Simulation summary

r2SCAN meta-GGA run on BaS (#186) finished: computed band gap = 3.1 eV; vs experiment: BaS (Fm-3m): band gap = 4.0 eV
HSE06 hybrid DFT run on Ti2GaN (P63/mmc), -0.8% uniaxial strain along [1-100] finished: density of states within about 0.2 eV of the Fermi level = 0.308 states/eV per atom, energy relative to the unstrained cell = 0.660 meV/atom, uniaxial stress, positive in tension = -2.374 GPa
DFT (PBEsol) run on AgBSi4N4 (#215) finished: hole mass (harmonic mean over directions) = 1.081 m_e
v2-sregTM run on Zr2In2C (#166) finished: density of states within about 0.2 eV of the Fermi level = 0.437 states/eV per atom
DFT (PBEsol) run on H4PbPCl3 (#146) finished: energy of formation = -0.6 eV/atom
r2SCAN meta-GGA run on Hf4Ta4MnFe7 (#215) finished: net moment = 0.2 μB/atom
r2SCAN meta-GGA run on LaAlF6 (#225), under uniaxial strain of +2% in the [110] direction, other dimensions fixed finished: energy relative to the unstrained cell = 2.844 meV/atom, uniaxial stress, positive in tension = 2.535 GPa
EAM (force field) run on Co5PtCu (I4mm) (remark: without LO-TO splitting) finished: top optical phonon = 301 cm-1
DFT (PBEsol) run on Mg2Pb2SSe3 (#156) finished: energy of formation = -0.8 eV/atom
TASK run on Pb2HfTiO6 (#123) finished: onset of strong absorption (10 per μm) = 4.028 eV, reflectance at 589 nm = 17.64 %, refractive index at 589 nm = 2.448, extinction coefficient at 589 nm = 0.000, refractive index at 193 nm = 2.301, extinction coefficient at 193 nm = 1.655
RPA@r²SCAN run on TaCr2C2 (#166) finished: energy of formation = -0.3 eV/atom
PET-OMat-S (machine-learned potential) run on Sc4TiMnCo6 (#164) finished: elastic constant C44 = 29.03 GPa, Poisson's ratio (Hill average) = 0.338, longitudinal speed of sound in a polycrystal = 5.487 km/s, transverse speed of sound in a polycrystal = 2.714 km/s, elastic Debye temperature = 375.2 K